Simulation summary

Within GGA-PBEsol, RuIrCu (P4/nmm) is found to have a DOS near E_F (about ±0.2 eV) of 0.724 states/eV per atom, an isotropic shear modulus μ (Hill approximation) of 148.7 GPa, a polycrystalline Young's modulus (Hill) of 377.3 GPa, a single-crystal elastic constant C11 of 533.4 GPa, a single-crystal elastic constant C12 of 146.7 GPa and a single-crystal elastic constant C13 of 198.3 GPa. the (110) Sc₄AgZn surface (P4/mmm) (6.9 Å slab) was studied in GGA-PBEsol, where its DOS near E_F (about ±0.2 eV) equals 1.435 states/eV per atom. Within GGA-PBEsol, the (001) Ti₄O₅ surface (I4/m) (4.1 Å slab) is found to have a DOS near E_F (about ±0.2 eV) of 0.436 states/eV per atom. the (110) Ba₃O₂ surface (I4₁md) (10.9 Å slab) was studied in TM, where its DOS near E_F (about ±0.2 eV) equals 0.549 states/eV per atom. Within HSE, the (10-10) surface of Zr3Pt2AuAl3 (P-62m) (17.7 Å film) is found to have a DOS near E_F (about ±0.2 eV) of 0.358 states/eV per atom. Within r²SCAN, the (101) ThCr2Si2-type RbCo₂Se₂ surface (11.0 Å slab) is found to have a DOS near E_F (about ±0.2 eV) of 0.218 states/eV per atom, a degree of spin polarisation around E_F of -36.02 % and a maximum site-projected spin moment of 2.211 μB. the (110) MnP-type PdGe surface (6.1 Å slab) was studied in r2SCAN+SOC, where its DOS near E_F (about ±0.2 eV) equals 0.451 states/eV per atom. The (010) surface of Si2CGe (C2/m) (5.3 Å film) was studied in DFT-LDA, where its DOS near E_F (about ±0.2 eV) equals 0.297 states/eV per atom. A (100)-cut slab of CaCo₄As₂ (thickness ≈ 14 Å, indices referred to the ordered cell, Bi substituted for the outermost As) was studied in GGA-PBEsol (remark: doubtful), where its DOS near E_F (about ±0.2 eV) equals 1.139 states/eV per atom. Within WC, Pd₅Ni (P4/mmm) is found to have a DOS near E_F (about ±0.2 eV) of 1.857 states/eV per atom, a degree of spin polarisation around E_F of -32.17 % and a maximum site-projected spin moment of 0.887 μB. Within GGA-PBEsol, the (112̄0) NiTe surface (R3m) (15.5 Å slab) is found to have a DOS near E_F (about ±0.2 eV) of 0.553 states/eV per atom. Within r²SCAN, the (10-11) surface of W4Ni9 (R-3m) (11.8 Å film) is found to have a DOS near E_F (about ±0.2 eV) of 1.062 states/eV per atom.